[DFT-r2SCAN] orthorhombic B4Ti3 (space group Immm, #71): compressive thermal stress along a per unit temperature rise in a fixed cell at 300 K = 3.8 MPa/K, thermal pressure slope ∂Pth/∂T along b at 300 K = 3.8 MPa/K, ∂Pc/∂T at constant strain at 300 K = 3.7 MPa/K
[r²SCAN+rVV10] tetragonal Ba2S3 (space group I41md, #109): compressive thermal stress along a per unit temperature rise in a fixed cell at 300 K = 2.3 MPa/K, thermal pressure slope ∂Pth/∂T along b at 300 K = 2.3 MPa/K, ∂Pc/∂T at constant strain at 300 K = 2.3 MPa/K
[DFT-r2SCAN] corundum-type Ga2O3: compressive thermal stress along a per unit temperature rise in a fixed cell at 300 K = 4.8 MPa/K, thermal pressure slope ∂Pth/∂T along b at 300 K = 4.8 MPa/K, ∂Pc/∂T at constant strain at 300 K = 4.8 MPa/K
[DFT-r2SCAN] hexagonal CrSi2: compressive thermal stress along a per unit temperature rise in a fixed cell at 300 K = 4.8 MPa/K, thermal pressure slope ∂Pth/∂T along b at 300 K = 4.8 MPa/K, ∂Pc/∂T at constant strain at 300 K = 4.6 MPa/K
[DFT-r2SCAN] orthorhombic Ag2Ca (space group Imma, #74): compressive thermal stress along a per unit temperature rise in a fixed cell at 300 K = 3.0 MPa/K, thermal pressure slope ∂Pth/∂T along b at 300 K = 2.8 MPa/K, ∂Pc/∂T at constant strain at 300 K = 3.0 MPa/K
[DFT-r2SCAN] rhombohedral beta-CCuNS: compressive thermal stress along a per unit temperature rise in a fixed cell at 300 K = 1.9 MPa/K, thermal pressure slope ∂Pth/∂T along b at 300 K = 1.9 MPa/K, ∂Pc/∂T at constant strain at 300 K = 0.31 MPa/K
[r²SCAN+rVV10] BiF5 (space group I4/m): compressive thermal stress along a per unit temperature rise in a fixed cell at 300 K = 2.8 MPa/K, thermal pressure slope ∂Pth/∂T along b at 300 K = 2.8 MPa/K, ∂Pc/∂T at constant strain at 300 K = 1.2 MPa/K
[r²SCAN+rVV10] hexagonal PtSbSr (space group P-6m2, #187): compressive thermal stress along a per unit temperature rise in a fixed cell at 300 K = 2.4 MPa/K, thermal pressure slope ∂Pth/∂T along b at 300 K = 2.4 MPa/K, ∂Pc/∂T at constant strain at 300 K = 2.1 MPa/K
[DFT-r2SCAN] YPd2Si2 (space group I4/mmm): compressive thermal stress along a per unit temperature rise in a fixed cell at 300 K = 4.4 MPa/K, thermal pressure slope ∂Pth/∂T along b at 300 K = 4.4 MPa/K, ∂Pc/∂T at constant strain at 300 K = 4.0 MPa/K
[DFT-r2SCAN] zircon-type LuO4V (space group I41/amd, #141): compressive thermal stress along a per unit temperature rise in a fixed cell at 300 K = 1.2 MPa/K, thermal pressure slope ∂Pth/∂T along b at 300 K = 1.2 MPa/K, ∂Pc/∂T at constant strain at 300 K = 3.1 MPa/K
[DFT-r2SCAN] orthorhombic AsRh (space group Pnma, #62): compressive thermal stress along a per unit temperature rise in a fixed cell at 300 K = 5.6 MPa/K, thermal pressure slope ∂Pth/∂T along b at 300 K = 5.3 MPa/K, ∂Pc/∂T at constant strain at 300 K = 5.9 MPa/K
[DFT-r2SCAN] tetragonal Hf2Si (space group I4/mcm, #140): compressive thermal stress along a per unit temperature rise in a fixed cell at 300 K = 2.7 MPa/K, thermal pressure slope ∂Pth/∂T along b at 300 K = 2.7 MPa/K, ∂Pc/∂T at constant strain at 300 K = 3.7 MPa/K